Simulation summary

[HSE06 on r2SCAN geometries] amorphous phase of InGaZnO4 (270 K/ps quench), O atom (bonded to 1 In and 3 Ga at 1.92 to 2.19 Å), quenched structure 4, no defects (remark: such values missed their lab check; a learned potential made the glass): ¹⁷O quadrupolar coupling constant C_Q = -1.39 MHz